Compound & Symmetry & Case & Theory & Remark & ⁷⁵As NQCC [MHz] & Quadrupolar asymmetry parameter η$_Q$ \\
\hline
zinc-blende GaAs & F-43m & vacancy of As, charge +2, spin 1/2, about C3v symmetry, nucleus: As with 4 Ga at 2.45 to 2.46 Å, 6.02 Å from the atom with the most spin, mean of 3 alike & hybrid DFT (HSE06) & this charge is never the stable one; rough, as it's sensitive to the k-mesh & 13.3 & 0.07 \\